DFT results

r2SCAN meta-GGA run on Al1 Ga4 In1 Sb6 (Cm), biaxially strained by -1.5% in the (001) plane finished: volume = 29.4 Å³ per atom
DFT (PBEsol) run on Al1 As1 B2 P2 (P3m1), +2.4% [0001] uniaxial strain finished: volume = 15.3 Å³ per atom